Calculations on the N_O defect in titanite-type AlCaSiO4F (on the 8f position with (x, y, z) = (0.1, 0.21, 0.61)) with r2SCAN with HSE06 band edges yield a (0/−1) level relative to the valence band maximum of 2.94 eV and a (0/−1) level's depth below the conduction band minimum of 4.33 eV.
With HSE06, we obtain for Ta_Hf-F_O in ordered Hf0.5Zr0.5O2 (Pc, monoclinic) (ordered arrangement of the alloy atoms) a (+2/+1) level relative to the valence band maximum of 4.43 eV, a (+2/+1) level's depth below the conduction band minimum of 1.15 eV, a (+1/−2) level relative to the valence band maximum of 4.89 eV and a (+1/−2) level's depth below the conduction band minimum of 0.70 eV.
Calculations on the C_N defect in alpha-calcium silicon nitride (8c (0.15, 0.72, 0.04)) with r2SCAN with HSE06 band edges yield a (+1/0) level relative to the valence band maximum of 1.15 eV, a (+1/0) level's depth below the conduction band minimum of 3.59 eV, a (0/−1) level relative to the valence band maximum of 1.84 eV and a (0/−1) level's depth below the conduction band minimum of 2.90 eV.
With DD-RSH-CAM, we obtain for Si on Al's site in Ca2Al2Hf2O9 (Pbcn) (remark: further charges may be stable) a (+1/−1) level relative to the valence band maximum of 7.54 eV and a (+1/−1) level's depth below the conduction band minimum of 0.96 eV.
With HSE06, we obtain for the As_Ga defect in gallium arsenide a (+2/+1) level relative to the valence band maximum of 0.49 eV, a (+2/+1) level's depth below the conduction band minimum of 0.86 eV, a (+1/0) level relative to the valence band maximum of 0.85 eV and a (+1/0) level's depth below the conduction band minimum of 0.49 eV.
With HSE06, we obtain for Al on La's site next to Zr on La's site in hexagonal La2O3 (P-3m1) a (+1/−1) level relative to the valence band maximum of 4.67 eV and a (+1/−1) level's depth below the conduction band minimum of 0.64 eV.
With HSE06, we obtain for the Cl_S defect in wurtzite cadmium sulphide (P63mc, hexagonal) (remark: further charges may be stable) a (+1/0) level relative to the valence band maximum of 2.20 eV and a (+1/0) level's depth below the conduction band minimum of 0.03 eV. When CdS (P63mc) is measured, the defect level below the conduction band is 0.03 eV (single crystal, for Cl, donor) and the defect level below the conduction band is 0.0327 eV (for Cl, donor, S site).
Calculations on Ca vacancy in Ca2PdO4 (Pbam) with r2SCAN with HSE06 band edges yield a (−1/−2) level relative to the valence band maximum of 0.97 eV and a (−1/−2) level's depth below the conduction band minimum of 1.47 eV.
Calculations on the V_O defect in SrTe3O8 (P42/m, tetragonal) (8k position, fractional coordinates 0.19, 0.59, 0.19) with r2SCAN with HSE06 band edges (remark: further charges may be stable) yield a (+2/0) level relative to the valence band maximum of 1.44 eV and a (+2/0) level's depth below the conduction band minimum of 2.28 eV.
With r2SCAN, we obtain for V_Y-Zr_Y in C-type yttria (remark: the host may rearrange around Zr_Y–v_Y(+1)) a (+1/−2) level relative to the valence band maximum of 0.74 eV.
With HSE06, we obtain for the H_i defect in wurtzite-derived Mg2PN3 a (+1/−1) level relative to the valence band maximum of 2.88 eV and a (+1/−1) level's depth below the conduction band minimum of 2.18 eV.
With HSE06, we obtain for Ga_i-Be_Ga in monoclinic gallium(III) oxide (remark: Be_Ga–Ga_i(+2) has rearranged away from the named sites; the host may rearrange around Be_Ga–Ga_i(0); at or just beyond a band edge in HSE06) a (+2/0) level relative to the valence band maximum of 4.38 eV and a (+2/0) level's depth below the conduction band minimum of -0.19 eV.